PF₃ adlayer on the Al/Ru-terminated RuAl(110) surface, 1.01 nm² cell
functional: optB88-vdW//rev-vdW-DF2
remark: not checked against measurements; a forced packing, past saturation
mean adsorption energy per adsorbate at 6.9 per nm² (negative values mean binding): -1.19 eV

gas-phase reaction CHCNH2 → CHCNH + H
functional: rev-vdW-DF2//PBE0-D3(BJ)
reaction enthalpy ΔrH at T = 298 K: 342.1 kJ/mol

amorphous HfO₂ with 6.7 OH/nm², reaction O-H* + HfCp2Me2 → O-Hf(C5H5)Me2* + CpH (HfCp2Me2 = bis(cyclopentadienyl)dimethylhafnium) at a full inhibitor layer of trimethoxy(propyl)silane (bound by Si(nPr)(OMe)3 + H* → SiC5H13O2* + CH4O; 2.5 per nm²), 1.19 nm² cell, gas at 10 Pa
functional: transition-state theory on rev-vdW-DF2//r2SCAN+rVV10
remark: not checked against measurements; from a constrained structure, not a true saddle; one patch of a glass that a learned potential made; other bonds change too; with estimated vibrations
log10 of the first-order rate constant for reaction of the adsorbed species, in s⁻¹, at 250 °C: -27.8

gas-phase reaction AlH(CH3)2 → Al(CH2)(CH3) + H2
functional: CCSD(T)//PBE0-D3(BJ)
remark: not checked against measurements
reaction enthalpy ΔrH at T = 298 K: 267.4 kJ/mol

the gas-phase dissociative ionization e⁻ + SiBr2I → SiBr2 + I⁺ + 2 e⁻
functional: ωB97M-V//ωB97X-D3(BJ)
remark: not checked against measurements
thermochemical threshold Eth(0 K): 11.57 eV

amorphous InGaZnO4, O atom (bonded to 1 In, 1 Ga and 2 Zn; 3.19 Å from the defect) at interstitial H (charge -1; as a hydroxyl; nearest metals In at 2.5 Å, Ga at 2.6 Å, Ga at 2.7 Å, In at 2.8 Å and Ga at 2.9 Å)
functional: r2SCAN meta-GGA
remark: not checked against measurements; a learned potential made the glass; metals trap two of the electrons, and in HSE06 such forms are almost never as stable as charge +1; without the cell's charged background, about 0.2 eV higher per unit of positive charge; with the core hole its sign may differ
initial-state ΔBE(O 1s) vs. the O mean in the defect-free film: -0.11 eV
initial-state O 1s core-level binding energy shift relative to the same atom in the defect-free structure: 0.07 eV

an isolated pair of neutral Fe and Rb atoms, lowest electronic state found, relative to the separate atoms
functional: scalar-relativistic MP2
remark: not checked against measurements
V(r = 2 Å): 1.323 eV
V(r = 2.2 Å): 0.588 eV
V(r = 2.4 Å): 0.007 eV
V(r = 2.6 Å): -0.326 eV

gas-phase dissociative electron attachment e⁻ + GeMe3(CH2Ph) → GeMe2(CH2Ph) + CH3⁻
functional: ωB97M-V//ωB97X-D3(BJ)
remark: not checked against measurements
thermochemical threshold Eth(0 K): 3.37 eV

surface reaction CH₃NH₂_ads → CH₃_ads + NH₂_ads on NbSi₂(101̄2), Si termination
functional: r2SCAN+rVV10//rev-vdW-DF2
remark: the same calculation in rev-vdW-DF2 missed its lab check; the surface itself rearranges
activation barrier relative to the adsorbed reactant: 1.70 eV

tetragonal (P42/nmc) HfO2 with Ti on 6.25% of the cation sites, clamped to the polar phase's (111) plane at 0% biaxial strain, in its own lowest orientation, one quasi-random Hf30Ti2O64 cell
functional: r2SCAN meta-GGA
remark: not checked against measurements
smallest pseudocubic lattice constant: 5.062 Å
intermediate pseudocubic lattice constant: 5.068 Å
longest pseudocubic axis: 5.235 Å

hcp Ru(11-20) with one adsorbed Cl atom per cell, 80 Å² surface cell
functional: r2SCAN meta-GGA
d_Ru-Cl (mean, added atom–substrate bonds): 2.38 Å

B-site Ge substitutional in a freestanding hexagonal BN sheet
functional: HSE06 hybrid DFT
remark: such values missed their lab check
(1+/0) CTL above the VBM: 0.87 eV
charge-state transition energy E(+1/0) on the absolute vacuum scale: -5.70 eV
(0/1-) CTL above the VBM: 3.32 eV
charge-state transition energy E(0/-1) on the absolute vacuum scale: -3.25 eV